compound, system, functional, remark, result
bare Ru(0001), "tricarbonyl(trimethylenemethane)ruthenium adsorbed on a full inhibitor layer of 1-hexene (bound by BuCHCH2 → C6H11* + ½ H2; 4.4 per nm²), 1.57 nm² cell, gas at 10 Pa", transition-state theory on r²SCAN+rVV10, not checked against measurements; with estimated vibrations, "log10 of the equilibrium fractional coverage by the intact molecule at 250 °C, ignoring reactions -9.2"
clean (111) facet of Cu, "bis(acetylacetonato)dicarbonylruthenium adsorbed on a full inhibitor layer of aniline (bound by aniline → C6H6N* + ½ H2; 5.4 per nm²), less one molecule per cell,, 1.48 nm² cell, gas at 10 Pa", transition-state theory on rev-vdW-DF2//r²SCAN+rVV10, not checked against measurements; with estimated vibrations, "log10 of the equilibrium fractional coverage by the intact molecule at 250 °C, ignoring reactions -10.8"
clean (110) facet of Mo, "MoO2Cl2 adsorbed on a full inhibitor layer of butyltrihydroxysilane (bound by Si(nBu)(OH)3 → SiC4H11O3* + ½ H2; 5.2 per nm²), 1.54 nm² cell, gas at 10 Pa", transition-state theory on r²SCAN+rVV10, "not checked against measurements; the adsorbed precursor is ionized, so this holds only at about one per cell; the reference layer relaxed to a lower form; with estimated vibrations", "log10 of the equilibrium fractional coverage by the intact molecule at 400 °C, ignoring reactions -6.7"
clean (110) facet of W, "MoOCl4 adsorbed on a full inhibitor layer of aniline (bound by aniline → C6H6N* + ½ H2; 2.7 per nm²), 1.48 nm² cell, gas at 10 Pa", transition-state theory on rev-vdW-DF2//r²SCAN+rVV10, "not checked against measurements; the inhibitors move aside, over an unknown barrier; with estimated vibrations", "log10 of the equilibrium fractional coverage by the intact molecule at 400 °C, ignoring reactions 0.0"
"Si(100)-(2×1), with one NH2 and one H on each dimer, and every NH2 on the same side of the row", "tricarbonyl(trimethylenemethane)ruthenium adsorbed, 1.18 nm² cell, gas at 10 Pa", transition-state theory on r²SCAN+rVV10, not checked against measurements, "log10 of the equilibrium fractional coverage by the intact molecule at 250 °C, ignoring reactions -9.1"
a-HfO2 with an OH site density of 6.7 sites/nm², "tetrakis(dimethylamido)hafnium adsorbed on a full inhibitor layer of dichlorodimethylsilane (bound by SiMe2Cl2 + H* → SiC2H6Cl* + HCl; 3.3 per nm²), 1.19 nm² cell, gas at 10 Pa", transition-state theory on rev-vdW-DF2//r²SCAN+rVV10, not checked against measurements; one patch of a glass that a learned potential made; with estimated vibrations, "log10 of the equilibrium fractional coverage by the intact molecule at 250 °C, ignoring reactions -10.6"
"methylated amorphous SiO2 (a model of SiOCH), with 2.8 Si-CH3 and 1.4 OH per nm²", "tris(tert-butoxy)(hydroxy)silane adsorbed on a full inhibitor layer of (dimethylamino)trimethylsilane (bound by SiMe3(NMe2) + H* → SiC3H9* + C2H7N; 0.7 per nm²), 1.45 nm² cell, gas at 10 Pa", transition-state theory on rev-vdW-DF2//r²SCAN+rVV10, not checked against measurements; one patch of a glass that a learned potential made; the slab may have a lower form; with estimated vibrations, "log10 of the equilibrium fractional coverage by the intact molecule at 250 °C, ignoring reactions -8.2"
"TiN (100), bare", "trimethylgallium adsorbed on a full inhibitor layer of butanethiol (bound by BuSH → C4H9S* + ½ H2; 5.6 per nm²), less one molecule per cell,, 1.78 nm² cell, gas at 10 Pa", transition-state theory on rev-vdW-DF2//r²SCAN+rVV10, not checked against measurements; the reference layer relaxed to a lower form; with estimated vibrations, "log10 of the equilibrium fractional coverage by the intact molecule at 250 °C, ignoring reactions -9.3"
a-Al2O3 with an OH site density of 7.2 sites/nm², "Mo(CO)6 adsorbed on a full inhibitor layer of octylphosphonic acid (bound by OctPO3H2 → OctPO3H2*; 4.5 per nm²), less one molecule per cell,, 1.11 nm² cell, gas at 10 Pa", transition-state theory on r²SCAN+rVV10, not checked against measurements; one patch of a glass that a learned potential made; the reference layer relaxed to a lower form; the slab has a lower form; with estimated vibrations, "log10 of the equilibrium fractional coverage by the intact molecule at 250 °C, ignoring reactions -7.5"
hydrogen-passivated Si0.5Ge0.5(100)-(2×1) surface with a single H on every dimer atom, "bis(cyclopentadienyl)ruthenium adsorbed, 1.22 nm² cell, gas at 10 Pa", transition-state theory on ωB97M-V//r²SCAN+rVV10, not checked against measurements; one random arrangement of the alloy, "log10 of the equilibrium fractional coverage by the intact molecule at 250 °C, ignoring reactions -6.5"
"amorphous WO3 slab with a surface OH density of 4.1 per nm², modeling the native oxide on tungsten", "MoCl5 adsorbed on a full inhibitor layer of acetic acid (bound by AcOH + OH* → C2H3O2* + H2O; 3.4 per nm²), 1.46 nm² cell, gas at 10 Pa", transition-state theory on rev-vdW-DF2//r²SCAN+rVV10, not checked against measurements; one patch of a glass that a learned potential made; with estimated vibrations, "log10 of the equilibrium fractional coverage by the intact molecule at 400 °C, ignoring reactions -7.8"
"native oxide of Co metal (wurtzite CoO(0001) model, 5.7 bridging OH groups per nm²)", "HfCl4 adsorbed on a full inhibitor layer of butylphosphonic acid (bound by BuPO3H2 → PC4H10O3* + H*; 2.8 per nm²), 1.40 nm² cell, gas at 10 Pa", transition-state theory on optB88-vdW//r²SCAN+rVV10, not checked against measurements; it binds more strongly between the inhibitors; this method nearly closes the oxide's gap; with estimated vibrations, "log10 of the equilibrium fractional coverage by the intact molecule at 250 °C, ignoring reactions 0.0"